Formula  Space group  System  Theory  Result
Ga3BNAs3  Pmm2  -  HISS  electron effective mass m* 0.13 m_e
PdNbGe  P-62m, hexagonal  -  HSE03  average volume per atom 15.8 Å3/atom
CaScLi2Ga2  P-3m1  +4.5% biaxial strain in the (0001) plane, other dimensions held  HSE06  calculated energy band gap 0.00 eV
CuMn  P4/mmm, tetragonal  fixed MnPd cell  LAK  net magnetization 0.00 Bohr magnetons per atom